Computed values

With r2SCAN+rVV10, we obtain for (Al_Zr, V_O) defect pair at the 180° domain wall parallel to (010) in the polar orthorhombic Pca2₁ phase of ZrO2 (tetragonal order retained and polar layers in registry across the DW, defect charge +1, sites (0, 0, 0) and (0.25, -0.25, -0.25) of the nonpolar reference cell, O site coordination 3, 1 pair/54 Å² of DW, DW propagation by intra-tetrahedral O displacement) (remark: not checked against measurements; the wall slides freely from some places; uncorrected for its images' field, which can attract the wall) an overall activation energy for the domain wall to cross the defect, easier direction of 0.345 eV and an overall energy barrier for the domain wall to pass the defect, harder direction of 0.512 eV.